Computed values

- rhombohedral Ti2CN (11-20) (R-3m, #166), 6.1 Å thin film: PBE E_surf 3.12 J/m2
- tetragonal HfTa2C3 (001) (I4/mmm, #139), 6.7 Å thin film: rev-vdW-DF2 (remark: doubtful: it includes the strain energy of another functional's geometry) E_surf 1.99 J/m2
- zinc-blende GaSb (F-43m), (110) surface, 4.4 Å film: PBE+rVV10L (remark: doubtful: it includes the strain energy of another functional's geometry) E_surf 0.48 J/m2
- orthorhombic Sn2F3I (110) (Cmcm, #63), 8.1 Å thin film: r²SCAN (remark: doubtful: it includes the strain energy of another functional's geometry) E_surf 0.14 J/m2
- Mg2Ge3O8 (C2/m), (100) surface, 4.9 Å film: PBEsol E_surf 0.88 J/m2
- monoclinic Cd3ZnSSe3 (010) (Cm, #8), 4.2 Å thin film: PBEsol E_surf 0.27 J/m2
- CuPt-ordered AlGaAs2 (11-20) (R3m, #160), 8.0 Å thin film: PBEsol E_surf 0.74 J/m2
- tetragonal HgMg4Te5 (100) (I-4, #82), 10.2 Å thin film: r²SCAN E_surf 0.52 J/m2
- trigonal Al2NP (11-20) (P3m1, #156), 5.2 Å thin film: PET-OMat-S (machine-learned potential) E_surf 0.68 J/m2
- orthorhombic PdNiSi2 (100) (Pmn2_1, #31), 5.1 Å thin film: PBE E_surf 1.41 J/m2
- orthorhombic ZrTa2C3 (010) (Pmmn, #59), 4.6 Å thin film: r²SCAN (remark: doubtful: it includes the strain energy of another functional's geometry) E_surf 1.81 J/m2
- monoclinic LiAgF4 (001) (P2_1/c, #14), 8.1 Å thin film: PBEsol E_surf 0.19 J/m2
- orthorhombic Ni2GeSi (110) (Pmm2, #25), 9.0 Å thin film: PBEsol E_surf 0.97 J/m2
- monoclinic MoP2 (100) (C2/m, #12), 14.7 Å thin film: LDA (remark: doubtful: it includes the strain energy of another functional's geometry) E_surf 1.83 J/m2
- trigonal Au3AgIn (11-20) (P3m1, #156), 4.6 Å thin film: PBEsol (remark: doubtful: it includes the strain energy of another functional's geometry) E_surf 0.84 J/m2
- hexagonal close-packed Pd (0001), 11.4 Å thin film: PW91 E_surf 1.36 J/m2; vs expt.: Pd (fcc, Fm-3m): mean surface energy = 2.1 J/m²